Calculated properties

At the PBEsol level, a neutral Si antisite on the Ru site (Si_Ru) in LaRu2Si2 (lanthanum ruthenium silicide) [No. 139] (25-atom simulation cell) shows a D(E) averaged from about 0.4 eV below to about 0.4 eV above E_F of 0.555 states/eV per atom.
According to PBEsol, G-phase Ni16Ti6Ge7 has a D(E) averaged from about 0.4 eV below to about 0.4 eV above E_F of 0.706 states/eV per atom.